Calculated properties

When a regular Al-O bond near the interface of amorphous Al2O3 on SnO(001) (0.4 Å into the amorphous Al2O3 from interface 1, total charge 0, reaction: Al-O + H2 → Al-H + H-O) is calculated with RPBE (remark: one path at one site in one model; an end point may not be fully relaxed; may include a change elsewhere in the stack; no saddle lies above both ends; not checked against measurements), the energy of the transition state with respect to the neutral site plus free H$_2$ is 1.82 eV. When normal Zn-O bond near the interface of a-Al$_2$O$_3$ on a-In$_3$GaZn$_2$O$_8$ (0.6 Å into the amorphous In3GaZn2O8 from interface 2, total charge 0, reaction: Zn-O + H2 → Zn-H + H-O) is calculated with HISS (remark: one path at one site in one model; may include a change elsewhere in the stack; the top is that of the reactants' approach, before the bond breaks; not checked against measurements), the energy of the transition state with respect to the neutral site plus free H$_2$ is 1.82 eV.